Compound & Symmetry & System & Theory & Remark & Mean density of states in a window of roughly ±0.4 eV centred on E_F [states/eV per atom] \\
\hline
LaBi2 & Cmce & - & r2SCAN meta-GGA & doubtful & 0.401 \\
WMoP3As & Cm & neutral W vacancy, 36-atom cell & r2SCAN meta-GGA & - & 0.316 \\
hafnium zirconium nitride (HfZrN2) & R-3m & substitutional lead impurity at the zirconium site (PbZr), 1 in 7 & r2SCAN meta-GGA & - & 0.268 \\
HfTiSe2Te2 & P3m1 & substitutional arsenic impurity at the selenium site (AsSe) (next to 3 Hf), 12.5% As & DFT (PBE) & - & 0.351 \\
hafnium zirconium nitride (HfZr7N8) & I4/mmm & - & WC & - & 0.322 \\
CoP3 & Im-3 & Zn substituting for Co, 12.5% Zn & DFT-LDA & - & 0.172 \\
TaSiC2 & P6_3mc & substitutional aluminum impurity at the silicon site (AlSi), 1 in 8 & DFT (PBE) & - & 0.333 \\
intermetallic InMo & Pm-3m & - & optB88-vdW & - & 1.200 \\